Simulation summary

* InGaZnO₄ (amorphous), O atom (bonded to 3 In; 3.75 Å from the defect) at an O vacancy holding one H (charge +1; as H on metal; the missing O was bonded to 1 In, 2 Ga and 1 Zn; nearest metals Zn at 2.0 Å, Ga at 2.2 Å, In at 2.3 Å, Zn at 3.3 Å and Ga at 3.4 Å): r2SCAN (remark: such values missed their lab check; a learned potential made the glass; includes a lasting rearrangement of the glass) ¹⁷O NMR quadrupolar coupling parameter C_Q 4.87 MHz, EFG tensor asymmetry 0.88